Computed values

DFT-PBEsol predicts that substitutional C on the Si sublattice at the Σ5 (210)/[001] STGB in fluorite NiSi2 (A = 1.30 nm² per solute) (remark: not checked against measurements; the solute relaxes over 1 Å off that site) has a segregation energy from a substitutional site in bulk NiSi2 (negative if bound) (most stable site) of -2.18 eV. DFT-PBEsol predicts that Ni substituting for Si at the metastable form of the coincidence interface of Si-terminated NiSi2(111) with O-terminated α-quartz SiO2(0001) (one antisite atom per 0.88 nm², matched at 7:4 surface cells, rotated by 19.1°, SiO2 strained by 2.4% and 2.4%) (remark: not checked against measurements; an idealized interface, with no sites tried inside the SiO2; the partner has distorted; the clean interface may be only metastable) has a segregation energy from a substitutional site in bulk NiSi2 (negative if bound) (most stable site) of 0.86 eV. DFT-r2SCAN predicts that S substituting for Ni at the metastable form of the coincidence interface of Si-terminated NiSi2(111) with N-terminated TiN(111) (area per solute 0.88 nm², supercell with 7:12 surface cells, rotation angle 10.9°, in-plane strains in TiN of -2.8% and -2.8%) (remark: not checked against measurements; an idealized interface, with no sites tried inside the TiN; the clean interface may be only metastable) has a segregation energy from a substitutional site in bulk NiSi2 (negative if bound) (most stable site) of -3.40 eV.